DFT results

Mg2Rh [P-3m1] by AM05 → density of states N(E) averaged over approximately EF ± 0.2 eV 0.451 states/eV per atom
chalcopyrite magnesium silicon arsenide by LDA → mean atomic volume 22.9 Å³/atom